Simulation summary

crystal	symmetry	case	theory	remark	result
cubic Cd2Sb2O7	Fd-3m, no. 227	ion: Cu, by: interstitial, directions: 1	a search for hops corrected in HSE06 (with a learned potential, which alone relaxed some or all structures)	-	HSE06 migration barrier of interstitial Cu along the lowest-energy path 2.44 eV
orthorhombic intermetallic Th2Ru2In	Cmmm, no. 65	-	PBEsol	-	V/N 22.9 Å³ per atom
rhombohedral TlScO3 (thallium scandium oxide)	R3c, no. 161	-	HSE06	-	theoretical smallest direct band-gap energy E_g,dir 2.51 eV; theoretical SOC-corrected band gap 2.48 eV
tetragonal LiHo3Se4 (lithium holmium selenide)	I4/mmm, no. 139	-	r2SCAN	-	bulk modulus 76 GPa
orthorhombic Cs2NiTe2 (cesium nickel telluride)	Cmmm, no. 65	(201) face, spin-paired calculation	r²SCAN+rVV10	-	surface energy γ 0.35 J m-2
monoclinic LiBiO2(OH)2	C2/m, no. 12	scheme: MBD-FI, parts: layers	HSE06+TS (on r²SCAN+rVV10's structures)	unreliable with an alkali metal	exfoliation energy from HSE06 with the Tkatchenko–Scheffler correction 67.8 meV Å⁻²
monoclinic Al4Cr5Se12 (aluminum chromium selenide)	P2/m, no. 10	-	r²SCAN+rVV10	-	formation energy per atom -0.86 eV per atom
Zr6Mo12O47Te	Cm	-	r²SCAN+rVV10	-	net spin moment 0.00 μB per atom